DFT results

With DFT (LDA), we obtain for polar o-HfO2 with 6.25% of the cations replaced by Eu and 1.56% of the O sites left vacant as compensation (stress-free, single Hf30Eu2O63 special quasirandom structure, collective polarization reversal through the Pbcm intermediate with oxygen crossing the cation planes) (remark: the same calculation in r2SCAN+rVV10 missed its lab check; real films switch at far lower fields) a forward intrinsic coercive field (maximum-slope estimate from the switching path) of 18.8 MV/cm and an Ec,int from the path's maximum slope, backward direction of 18.6 MV/cm. Calculations on polar orthorhombic (Pca21) ZrO2 with Sc on 6.25% of the cation sites and H on 3.12% of the anion sites (stress-free, single Zr30Sc2O62H2 special quasirandom structure, collective polarization reversal through the Pbcm intermediate with oxygen crossing the cation planes) with DFT-r2SCAN (remark: the same calculation in r2SCAN+rVV10 missed its lab check; real films switch at far lower fields) yield a forward intrinsic coercive field (maximum-slope estimate from the switching path) of 14.0 MV/cm and an Ec,int from the path's maximum slope, backward direction of 14.0 MV/cm. With DFT-r2SCAN, we obtain for polar orthorhombic (Pca21) Hf0.5Zr0.5O2 with Al on 12.5% of the cation sites and Mo on 6.25% of the cation sites (stress-free, single Hf13Zr13Al4Mo2O64 special quasirandom structure, collective polarization reversal through the Pbcm intermediate with oxygen crossing the cation planes) (remark: the same calculation in r2SCAN+rVV10 missed its lab check; real films switch at far lower fields) a forward intrinsic coercive field (maximum-slope estimate from the switching path) of 15.9 MV/cm and an Ec,int from the path's maximum slope, backward direction of 16.8 MV/cm. Calculations on polar orthorhombic (Pca21) Hf0.5Zr0.5O2 with Sc on 6.25% of the cation sites and Cl on 3.12% of the anion sites (no applied stress, one quasirandom Hf15Zr15Sc2O62Cl2 supercell, single-domain homogeneous reversal by way of the T phase (P4_2/nmc)) with r²SCAN+rVV10 (remark: this method missed its lab check; the tetragonal structure is distorted; real films switch at far lower fields) yield a forward intrinsic coercive field (maximum-slope estimate from the switching path) of 18.4 MV/cm and an Ec,int from the path's maximum slope, backward direction of 15.2 MV/cm. With r²SCAN+rVV10, we obtain for polar orthorhombic (Pca21) ZrO2 with Y on 3.12% of the cation sites and V on 3.12% of the cation sites (stress-free, single Zr30YVO64 special quasirandom structure, collective polarization reversal through the Pbcm intermediate with oxygen crossing the cation planes) (remark: this method missed its lab check; real films switch at far lower fields) a forward intrinsic coercive field (maximum-slope estimate from the switching path) of 12.3 MV/cm and an Ec,int from the path's maximum slope, backward direction of 11.8 MV/cm. With r²SCAN+rVV10, we obtain for Hf0.5Zr0.5O2 (Pca2₁) doped with Ti at 12.5% of the cation sublattice (biaxially strained (-2%) (111) film, single Hf14Zr14Ti4O64 SQS, coherent polarization reversal through the tetragonal structure) (remark: this method missed its lab check; the tetragonal structure is distorted; real films switch at far lower fields) a forward intrinsic coercive field (maximum-slope estimate from the switching path) of 9.7 MV/cm and an Ec,int from the path's maximum slope, backward direction of 10.0 MV/cm. With r²SCAN+rVV10, we obtain for polar o-ZrO2 with 6.25% of the cations replaced by Lu and 1.56% of the O sites left vacant as compensation (film orientation (001), biaxial strain -2%, one Zr30Lu2O63 SQS, switching path: uniform, via Pbcm, oxygen through the cation planes) (remark: this method missed its lab check; real films switch at far lower fields) a forward intrinsic coercive field (maximum-slope estimate from the switching path) of 17.4 MV/cm and an Ec,int from the path's maximum slope, backward direction of 16.6 MV/cm. With DFT (LDA), we obtain for polar o-HfO2 with 12.5% of the cations replaced by Tb and 3.12% of the O sites left vacant as compensation (stress-free, single Hf28Tb4O62 special quasirandom structure, collective polarization reversal through the Pbcm intermediate with oxygen crossing the cation planes) (remark: the same calculation in r2SCAN+rVV10 missed its lab check; real films switch at far lower fields) a forward intrinsic coercive field (maximum-slope estimate from the switching path) of 23.1 MV/cm and an Ec,int from the path's maximum slope, backward direction of 29.5 MV/cm. With r²SCAN+rVV10, we obtain for polar orthorhombic (Pca21) Hf0.5Zr0.5O2 with Lu on 6.25% of the cation sites and compensating vacancies on 1.56% of the O sites ((111) film at +2% biaxial strain, one quasi-random Hf15Zr15Lu2O63 cell, uniform polarization reversal through the tetragonal structure) (remark: this method missed its lab check; real films switch at far lower fields) a forward intrinsic coercive field (maximum-slope estimate from the switching path) of 7.7 MV/cm and an Ec,int from the path's maximum slope, backward direction of 7.5 MV/cm. Calculations on polar orthorhombic (Pca21) ZrO2 with Si on 3.12% of the cation sites and Ce on 3.12% of the cation sites (stress-free, single Zr30SiCeO64 special quasirandom structure, collective polarization reversal through the Pbcm intermediate with oxygen crossing the cation planes) with DFT-r2SCAN (remark: the same calculation in r2SCAN+rVV10 missed its lab check; real films switch at far lower fields) yield a forward intrinsic coercive field (maximum-slope estimate from the switching path) of 16.2 MV/cm and an Ec,int from the path's maximum slope, backward direction of 16.6 MV/cm. With DFT-r2SCAN, we obtain for polar orthorhombic (Pca21) HfO2 with Sr on 6.25% of the cation sites and Nb on 12.5% of the cation sites (stress-free, one quasi-random Hf26Nb4Sr2O64 cell, uniform polarization reversal with the polar and spacer layers swapping roles) (remark: the same calculation in r2SCAN+rVV10 missed its lab check; real films switch at far lower fields) a forward intrinsic coercive field (maximum-slope estimate from the switching path) of 7.8 MV/cm and an Ec,int from the path's maximum slope, backward direction of 12.6 MV/cm. Calculations on vacancy-compensated HfO2:Y (space group Pca21, 6.25 at.% Y on a cation basis, 1.56% of O sites empty, dopants filling neighboring cation planes ⊥ c in turn) (Hf30Y2O63 cell relaxed to zero stress, spatially uniform P reversal passing through the tetragonal configuration) with DFT (LDA) (remark: the same calculation in r2SCAN+rVV10 missed its lab check; real films switch at far lower fields) yield a forward intrinsic coercive field (maximum-slope estimate from the switching path) of 13.8 MV/cm and an Ec,int from the path's maximum slope, backward direction of 13.3 MV/cm. With r²SCAN+rVV10, we obtain for polar orthorhombic (Pca21) Hf0.5Zr0.5O2 with Ba on 3.12% of the cation sites and compensating vacancies on 1.56% of the O sites ((001) film at +1% biaxial strain, one quasi-random Zr16Hf15BaO63 cell, uniform polarization reversal through the tetragonal structure) (remark: this method missed its lab check; the tetragonal structure is distorted; real films switch at far lower fields) a forward intrinsic coercive field (maximum-slope estimate from the switching path) of 12.2 MV/cm and an Ec,int from the path's maximum slope, backward direction of 10.1 MV/cm. With DFT-r2SCAN, we obtain for ZrO2 in the polar orthorhombic Pca2_1 phase (biaxial strain 0% in the (011) film plane, domain-wall-free switching through Pbcm with oxygen anions penetrating the cation planes) (remark: the same calculation in r2SCAN+rVV10 missed its lab check; real films switch at far lower fields) a forward intrinsic coercive field (maximum-slope estimate from the switching path) of 14.7 MV/cm and an Ec,int from the path's maximum slope, backward direction of 14.7 MV/cm. Calculations on polar orthorhombic (Pca2_1) Hf0.5Zr0.5O2, Mg on 3.12% of cation sites, compensating O vacancies on 1.56% of O sites, uncompensated O vacancies on 1.56% of O sites (zero stress, single Zr16Hf15MgO62 SQS cell, homogeneous polarization switching with polar and spacer layers interchanged) with DFT-r2SCAN (remark: the same calculation in r2SCAN+rVV10 missed its lab check; real films switch at far lower fields) yield a forward intrinsic coercive field (maximum-slope estimate from the switching path) of 10.2 MV/cm and an Ec,int from the path's maximum slope, backward direction of 8.7 MV/cm. With r²SCAN+rVV10, we obtain for polar orthorhombic (Pca2_1) HfO2, Sr on 3.12% of cation sites, compensating O vacancies on 1.56% of O sites, uncompensated O vacancies on 3.12% of O sites (zero stress, single Hf31SrO61 SQS cell, homogeneous polarization switching with polar and spacer layers interchanged) (remark: this method missed its lab check; real films switch at far lower fields) a forward intrinsic coercive field (maximum-slope estimate from the switching path) of 15.6 MV/cm and an Ec,int from the path's maximum slope, backward direction of 11.3 MV/cm. Calculations on polar orthorhombic (Pca21) HfO2 with Gd on 6.25% of the cation sites and compensating vacancies on 1.56% of the O sites ((111) film at +2% biaxial strain, one quasi-random Hf30Gd2O63 cell, uniform polarization reversal through the tetragonal structure) with DFT-PBEsol (remark: the same calculation in r2SCAN+rVV10 missed its lab check; the tetragonal structure is no minimum here, so the path may pass by others; real films switch at far lower fields) yield a forward intrinsic coercive field (maximum-slope estimate from the switching path) of 10.1 MV/cm and an Ec,int from the path's maximum slope, backward direction of 9.8 MV/cm. With r²SCAN+rVV10, we obtain for wurtzite BeO with Zn on 4.17% of the cation sites (stress-free, one quasi-random Be46Zn2O48 cell, uniform polarization reversal through the layered hexagonal structure) (remark: this method missed its lab check; real films switch at far lower fields) a forward intrinsic coercive field (maximum-slope estimate from the switching path) of 51.6 MV/cm and an Ec,int from the path's maximum slope, backward direction of 51.7 MV/cm. With DFT (LDA), we obtain for polar orthorhombic (Pca21) HfO2 with Y on 6.25% of the cation sites and Nb on 6.25% of the cation sites ((001) film, -2% biaxial strain, Hf28Y2Nb2O64 SQS cell, homogeneous polarization switching with polar and spacer layers interchanged) (remark: the same calculation in r2SCAN+rVV10 missed its lab check; real films switch at far lower fields) a forward intrinsic coercive field (maximum-slope estimate from the switching path) of 15.8 MV/cm and an Ec,int from the path's maximum slope, backward direction of 17.3 MV/cm. Calculations on polar orthorhombic (Pca21) ZrO2 with Ca on 6.25% of the cation sites and Ta on 12.5% of the cation sites (stress-free, one quasi-random Zr26Ta4Ca2O64 cell, uniform polarization reversal through the tetragonal structure) with DFT-r2SCAN (remark: the same calculation in r2SCAN+rVV10 missed its lab check; real films switch at far lower fields) yield a forward intrinsic coercive field (maximum-slope estimate from the switching path) of 8.9 MV/cm and an Ec,int from the path's maximum slope, backward direction of 8.2 MV/cm. With DFT-PBEsol, we obtain for Pca2_1 ZrO2:(La,Sc) with 6.25% La and 6.25% Sc on the cation sublattice and 3.12% charge-compensating V_O on the O sublattice (zero stress, single Zr28La2Sc2O62 SQS cell, homogeneous polarization switching with polar and spacer layers interchanged) (remark: the same calculation in r2SCAN+rVV10 missed its lab check; a more distorted form of the stress-free polar phase is lower; includes an atom's hop to another site; real films switch at far lower fields) a forward intrinsic coercive field (maximum-slope estimate from the switching path) of 7.0 MV/cm and an Ec,int from the path's maximum slope, backward direction of 5.1 MV/cm. With DFT-PBEsol, we obtain for polar o-Hf0.75Zr0.25O2 with 6.25% of the cations replaced by Al and 1.56% of the O sites left vacant as compensation (no applied stress, one quasirandom Hf23Zr7Al2O63 supercell, single-domain homogeneous reversal by way of the T phase (P4_2/nmc)) (remark: the same calculation in r2SCAN+rVV10 missed its lab check; the tetragonal structure is distorted; real films switch at far lower fields) a forward intrinsic coercive field (maximum-slope estimate from the switching path) of 11.2 MV/cm and an Ec,int from the path's maximum slope, backward direction of 7.6 MV/cm. Calculations on polar orthorhombic (Pca21) HfO2 with N on 3.12% of the anion sites and compensating vacancies on 1.56% of the O sites ((111) film at -2% biaxial strain, Hf32O61N2 cell, uniform polarization reversal with the polar and spacer layers swapping roles) with DFT-r2SCAN (remark: the same calculation in r2SCAN+rVV10 missed its lab check; real films switch at far lower fields) yield a forward intrinsic coercive field (maximum-slope estimate from the switching path) of 12.0 MV/cm and an Ec,int from the path's maximum slope, backward direction of 9.0 MV/cm. With DFT-PBEsol, we obtain for polar orthorhombic (Pca21) ZrO2 with Sr on 3.12% of the cation sites and Nb on 6.25% of the cation sites (zero stress, single Zr29Nb2SrO64 SQS cell, homogeneous polarization switching with polar and spacer layers interchanged) (remark: the same calculation in r2SCAN+rVV10 missed its lab check; real films switch at far lower fields) a forward intrinsic coercive field (maximum-slope estimate from the switching path) of 9.3 MV/cm and an Ec,int from the path's maximum slope, backward direction of 9.2 MV/cm. With DFT-r2SCAN, we obtain for polar orthorhombic (Pca21) HfO2 with Sc on 6.25% of the cation sites and compensating vacancies on 1.56% of the O sites ((001) film at -1% biaxial strain, one quasi-random Hf30Sc2O63 cell, uniform polarization reversal with oxygen crossing the cation planes, through Pbcm) (remark: the same calculation in r2SCAN+rVV10 missed its lab check; real films switch at far lower fields) a forward intrinsic coercive field (maximum-slope estimate from the switching path) of 20.0 MV/cm and an Ec,int from the path's maximum slope, backward direction of 20.6 MV/cm. With r²SCAN+rVV10, we obtain for wurtzite-type ZnS with magnesium substituted on 41.7% of the cation sites (cell relaxed to zero stress, single Zn28Mg20S48 SQS, all units switched together via the layered hexagonal phase) (remark: this method missed its lab check; real films switch at far lower fields) a forward intrinsic coercive field (maximum-slope estimate from the switching path) of 28.7 MV/cm and an Ec,int from the path's maximum slope, backward direction of 28.7 MV/cm. With r²SCAN+rVV10, we obtain for HfO2 (Pca2₁) doped with Sn at 6.25% of the cation sublattice (biaxially strained (-2%) (111) film, single Hf30Sn2O64 SQS, coherent polarization reversal through the tetragonal structure) (remark: this method missed its lab check; real films switch at far lower fields) a forward intrinsic coercive field (maximum-slope estimate from the switching path) of 14.3 MV/cm and an Ec,int from the path's maximum slope, backward direction of 13.6 MV/cm. Calculations on wurtzite GaN with Sr on 16.7% of the cation sites and Ge on 16.7% of the cation sites (stress-free, one quasi-random Ga32Sr8Ge8N48 cell, uniform polarization reversal through the layered hexagonal structure) with DFT-PBEsol (remark: the same calculation in r2SCAN+rVV10 missed its lab check; real films switch at far lower fields) yield a forward intrinsic coercive field (maximum-slope estimate from the switching path) of 45.9 MV/cm and an Ec,int from the path's maximum slope, backward direction of 46.0 MV/cm. Calculations on wurtzite GaN with Li on 4.17% of the cation sites and Ti on 8.33% of the cation sites (stress-free, one quasi-random Ga42Ti4Li2N48 cell, uniform polarization reversal through the layered hexagonal structure) with DFT (LDA) (remark: the same calculation in r2SCAN+rVV10 missed its lab check; real films switch at far lower fields) yield a forward intrinsic coercive field (maximum-slope estimate from the switching path) of 34.0 MV/cm and an Ec,int from the path's maximum slope, backward direction of 33.3 MV/cm. With DFT (LDA), we obtain for polar o-ZrO2 with 3.12% of the cations replaced by Zn and 1.56% of the O sites left vacant as compensation (biaxially strained (0%) (001) film, single Zr31ZnO63 SQS, coherent polarization reversal through the tetragonal structure) (remark: the same calculation in r2SCAN+rVV10 missed its lab check; real films switch at far lower fields) a forward intrinsic coercive field (maximum-slope estimate from the switching path) of 7.8 MV/cm and an Ec,int from the path's maximum slope, backward direction of 6.5 MV/cm. Calculations on polar orthorhombic (Pca21) HfO2 with S on 1.56% of the anion sites (stress-free, Hf32O63S cell, uniform polarization reversal with the polar and spacer layers swapping roles) with DFT (LDA) (remark: the same calculation in r2SCAN+rVV10 missed its lab check; real films switch at far lower fields) yield a forward intrinsic coercive field (maximum-slope estimate from the switching path) of 17.7 MV/cm and an Ec,int from the path's maximum slope, backward direction of 16.3 MV/cm. With r²SCAN+rVV10, we obtain for polar orthorhombic (Pca21) Hf0.5Zr0.5O2 with N on 3.12% of the anion sites and compensating vacancies on 1.56% of the O sites ((111) film at -2% biaxial strain, one quasi-random Hf16Zr16O61N2 cell, uniform polarization reversal through the tetragonal structure) (remark: this method missed its lab check; the tetragonal structure is distorted; real films switch at far lower fields) a forward intrinsic coercive field (maximum-slope estimate from the switching path) of 9.8 MV/cm and an Ec,int from the path's maximum slope, backward direction of 6.6 MV/cm.